Simulation summary

Formula	Case	Theory	Remark	Result
reaction of H3PO4 with Sn(OH)3–OSn(OH)3 (model compound for SnO2) that cleaves the Sn–O linkage in aqueous solution	1 additional explicit water molecule(s), 1 M etchant, pathway starting with coordination of the new group to the metal	LC-ωPBE-D3(BJ)/SMD//B3LYP-D4	this method missed its lab check; in ωB97M-V/SMD it lies below a neighboring minimum, so is no barrier from that side; includes the metal's uptake of water; the metal may hold too few waters; forms with a further bridge, which can be much lower, were left out	ΔG‡(TS1) vs. separated reactants (Sn–O formation, 25 °C) -32.1 kJ mol⁻¹; ΔG(TS3, Sn–O cleavage) vs. separated reactants at 25 °C -32.8 kJ mol⁻¹
the aqueous cleavage of the Si-O bond of Si(CH3)2-O in the ring Si(CH3)2O(SiH2O) (a cluster model of a low-k organosilicate) by HF	3 further explicit waters, etchant at 1 mol/L, associative path	ωB97M-V/SMD//B3LYP-D4	this method missed its lab check; a structure keeps a stray imaginary mode	ΔG at 25 °C from the separated reactants to the first transition state (Si–F bond formation with hydrogen transfer) 36.2 kJ mol⁻¹; free energy of the adduct intermediate relative to the isolated reactants at 25 °C 26.1 kJ mol⁻¹; ΔG of TS2 vs. separated reactants (Si–O cleavage, 25 °C) 32.9 kJ mol⁻¹
Si–Si bond breaking in SiF3–SiH2CH3 by OH⁻ in aqueous medium, a molecular model of carbon-doped silicon	3 extra explicit H2O, [etchant] = 1 M, associative pathway	PBE0-D3(BJ)/SMD//B3LYP-D4	this method missed its lab check	free energy of TS1 with respect to the isolated reactants at 25 °C (Si–O formation with 2 H transfers) 38.6 kJ mol⁻¹; G(first intermediate, adduct) − G(separated reactants) at 25 °C -54.1 kJ mol⁻¹; free energy of the Si–Si cleavage transition state TS2 at 25 °C relative to the reactants at infinite separation 40.3 kJ mol⁻¹; ΔG(separated reactants → Int2) at 25 °C, with the bond cleaved and a new substituent on the central atom 22.3 kJ mol⁻¹; Gibbs free energy change at 25 °C from the separated reactants to the third transition state (2 H transfers) 24.7 kJ mol⁻¹; G_rel of the product complex (25 °C, reference: infinitely separated reactants) -151.0 kJ mol⁻¹
aqueous oxidation of the Ge-Si bond of GeH2-Si on an edge of a ten-atom cage cut from silicon and capped with H, as on a (100) face, with Si elsewhere (a cluster model of SiGe) by H2O2	3 extra explicit H2O, [etchant] = 1 M, multistep oxidation pathway	LC-ωPBE-D3(BJ)/SMD//B3LYP-D4	this method missed its lab check; in ωB97M-V/SMD it lies below a neighboring minimum, so is no barrier from that side	free energy of TS1 with respect to the isolated reactants at 25 °C (Si–O formation with 2 H transfers) 105.2 kJ mol⁻¹
reaction of HBr with GaCl2(H2O)–NH2 (model compound for GaN) that cleaves the Ga–N linkage in aqueous solution	route starting with metal binding of the new group, in 1 M pre-associated etchant with 3 extra explicit solvent waters	ωB97M-V/C-PCM//B3LYP-D4	this method missed its lab check; includes the metal's uptake of water; the metal may hold too few waters	ΔG‡(TS1) vs. separated reactants (Ga–Br formation, 25 °C) -4.4 kJ mol⁻¹; ΔG‡ of the second TS (Ga–N scission with H transfer, 25 °C) measured from the separated reactants 33.4 kJ mol⁻¹
the aqueous cleavage of the Ge-O bond of GeH2(GeH3)-OH (a cluster model of germanium) by acid hydrolysis with H3O⁺	3 further explicit waters, etchant at 1 mol/L, associative path	LC-ωPBE-D3(BJ)/SMD//B3LYP-D4	this method missed its lab check; no saddle was found, so a constrained structure stands in for it	ΔG‡(TS1) vs. separated reactants (Ge–O formation, 25 °C) 29.6 kJ mol⁻¹; ΔG of TS2 vs. separated reactants (Ge–O cleavage, 25 °C) 26.9 kJ mol⁻¹
oxidation of the Si-Si bond of SiH(SiH3)F-SiH3 (Si cluster model) by H2O2(aq) with F⁻(aq)	+3 explicit H2O, [preassociated etchant] = 1 M, stepwise oxidation	ωB97M-V/C-PCM//B3LYP-D4	this method missed its lab check; no saddle was found, so a constrained structure stands in for it	ΔG at 25 °C from the separated reactants to the first transition state (Si–O bond formation with hydrogen transfer) 36.7 kJ mol⁻¹
HF-induced splitting of the Si–N bond in a water-solvated silicon nitride cluster (SiF3-N(SiH3)2)	6 extra explicit H2O, [etchant] = 1 M, associative pathway	PBE0-D3(BJ)/SMD//B3LYP-D4	this method missed its lab check; no saddle was found, so a constrained structure stands in for it	ΔG at 25 °C from the separated reactants to the first transition state (Si–F bond formation with hydrogen transfer) 33.4 kJ mol⁻¹
the aqueous cleavage of the Si-O bond of Si(GeH3)3-OH (a cluster model of SiGe) by HF	3 further explicit waters, etchant at 1 mol/L, associative path	PBE0-D3(BJ)/SMD//B3LYP-D4	this method missed its lab check; in ωB97M-V/SMD it lies below a neighboring minimum, so is no barrier from that side	free energy of TS1 with respect to the isolated reactants at 25 °C (Si–F formation with 2 H transfers) 57.1 kJ mol⁻¹